{"formula": "Pb4Au3NiY4", "sg": "P-43m", "xc": "r²SCAN", "net magnetization [Bohr magnetons per atom]": 0.0}
{"formula": "Sn2Ca5As6", "sg": "Pbam", "xc": "HSE", "theoretical bandgap energy [eV]": 0.6}
{"formula": "VAlN2", "sg": "P63/mmc", "xc": "r²SCAN", "shear elastic modulus [GPa]": 266, "modulus of elasticity in tension [GPa]": 621}
{"formula": "KLa3Te4", "sg": "R-3m", "case": "(01-18) surface", "xc": "r2SCAN+rVV10", "WF [eV]": 2.9}
{"formula": "Tl(OH)2F", "sg": "C2", "xc": "r2SCAN+rVV10", "net magnetization [Bohr magnetons per atom]": 0.0}
{"formula": "IrTaO5", "sg": "Cc", "xc": "r²SCAN", "incompressibility [GPa]": 152}
{"formula": "Rb2TlBaLa4Ta5O21", "sg": "C2/m", "xc": "GGA-PBEsol", "volume per atom [Å³ per atom]": 17}
{"formula": "(0001)-oriented La2OS surface", "sg": "R-3m", "xc": "r²SCAN", "surface formation energy [J/m2]": 0.8}
{"formula": "VPbO4", "sg": "C2/c", "xc": "r2SCAN+U", "volume per atom [Å³ per atom]": 16}
{"formula": "CuVMo3S8", "sg": "Pnma", "xc": "r²SCAN", "mean surface energy of the equilibrium morphology [J/m2]": 0.64, "percentage area of the main crystallographic form in the equilibrium habit [%]": 59, "ECS flatness": 3.66, "ECS sphericity": 0.70, "formation energy of a 5 nm nanoparticle [eV per atom]": -0.804}
{"formula": "(10-12)-oriented AlAu2Sc surface", "sg": "P63/mmc", "case": "slab: large", "xc": "learned potential, on a structure that it relaxed and DFT didn't", "MLIP adsorption energy of H (MLIP-relaxed structure, no DFT relaxation) [eV]": -0.42, "MLIP adsorption energy of S (MLIP-relaxed structure, no DFT relaxation) [eV]": -2.94, "adsorption energy of H relative to that of S from a machine-learned potential, on a structure relaxed with that potential rather than DFT [eV]": 2.51}
{"formula": "(1 1 -2)-oriented CaSrKNF2 surface", "sg": "P21/m", "xc": "r²SCAN", "surface formation energy [J/m2]": 0.5}
{"formula": "Al8GaAu3", "sg": "I4/mmm", "xc": "r²SCAN", "theoretical bandgap energy [eV]": 0.0}
{"formula": "Al2GaScCa4O10", "sg": "P21/c", "xc": "GGA-PBEsol", "heat of formation [eV per atom]": -3.0}
{"formula": "Ti6N7", "sg": "P-3m1", "case": "(0001) surface", "xc": "r²SCAN", "remark": "on (0001), O next to Ti, H to N and Ti", "r2SCAN H2O(g) dissociative chemisorption barrier [eV]": 0.08, "ΔE‡_diss(H2O*, r²SCAN) [eV]": 0.21, "r2SCAN TS energy for H2O dissociation relative to the gas-phase molecule and clean surface [eV]": 0.08}
{"formula": "Zr15AuBi16O56", "sg": "P1", "xc": "r²SCAN", "mass density [g cm⁻³]": 7.38, "energy relative to competing phases [meV/atom]": 46, "cohesive energy Ec [eV per atom]": 5.69}
{"formula": "BiAu2ScLa4", "sg": "I4/mcm", "case": "neutral vacant Bi site, bismuth chemical potential at its upper limit", "xc": "r2SCAN+rVV10", "defect formation energy [eV]": 3.8}
{"formula": "AgLaOS", "sg": "P4/nmm", "case": "N-on-O substitution", "xc": "r2SCAN+rVV10, against HSE06's band edges", "donor ionization energy ΔED from the conduction band edge [eV]": 1.93, "EA − EV of the dopant [eV]": 0.48, "depth ΔE of the deepest defect level from the closer of Ec and Ev [eV]": 0.48}
{"formula": "VTiSr2O6", "sg": "I4/mmm", "case": "ion: O, by: vacancy, directions: 3", "xc": "r2SCAN+U (on a learned potential's structures, which DFT didn't relax again where its forces were small, with any size correction from that potential's own relaxations)", "remark": "here with no correction for the supercell's size", "3D percolation barrier for vacancy-mediated O migration [eV]": 0.51}
{"formula": "Pt6Sr2Si", "sg": "R-3m", "xc": "r²SCAN", "incompressibility [GPa]": 146}
{"formula": "(1 0 0)-oriented Pd9TaSc2 surface", "sg": "P4/mmm", "xc": "r²SCAN", "surface formation energy [J/m2]": 2.0}
{"formula": "(1 1 0)-oriented HfThO4 surface", "sg": "C2/c", "xc": "r²SCAN", "surface formation energy [J/m2]": 1.3}
{"formula": "TiIn2O5", "sg": "Cmcm", "xc": "r2SCAN+rVV10", "volume per atom [Å³ per atom]": 13}
{"formula": "CdInAsTe", "sg": "Pmc21", "xc": "the study of doping limits (r2SCAN+rVV10, against HSE06's band edges)", "Fermi-level limit for hole doping, measured upward from the top of the valence band [eV]": 0.18, "EC − EF at the n-type doping limit [eV]": -0.72}
{"formula": "Ni9Pa2P", "sg": "Immm", "xc": "r²SCAN", "shear elastic modulus [GPa]": 73, "modulus of elasticity in tension [GPa]": 195}
{"formula": "Hg4GeS6", "sg": "Cc", "xc": "r2SCAN+rVV10", "heat of formation [eV per atom]": -0.3}
{"formula": "Rh2VMg", "sg": "Fm-3m", "xc": "r²SCAN", "mass density [g cm⁻³]": 8.30, "energy relative to competing phases [meV/atom]": 63, "cohesive energy Ec [eV per atom]": 4.78, "DOS at the Fermi level [per eV per atom]": 0.70}
{"formula": "Ca4BaO5", "sg": "I4/m", "xc": "r²SCAN", "net magnetization [Bohr magnetons per atom]": 0.0}
{"formula": "(0 0 1)-oriented Nb3Ti2GaO13 surface", "sg": "P2/m", "xc": "r²SCAN", "H2O adsorption energy E_ads from the exchange-correlation functional used in this trial [eV]": -0.67}
{"formula": "Y2Ca2As2SeS", "sg": "I4/mmm", "xc": "r2SCAN+rVV10", "mass density [g cm⁻³]": 4.42, "energy relative to competing phases [meV/atom]": 54, "cohesive energy Ec [eV per atom]": 5.19}
{"formula": "Si2AsH4", "sg": "R-3", "xc": "r²SCAN", "theoretical bandgap energy [eV]": 4.3}
{"formula": "YSe", "sg": "R3m", "xc": "r²SCAN", "mass density [g cm⁻³]": 5.76, "energy relative to competing phases [meV/atom]": 9, "cohesive energy Ec [eV per atom]": 5.33, "DOS at the Fermi level [per eV per atom]": 0.21}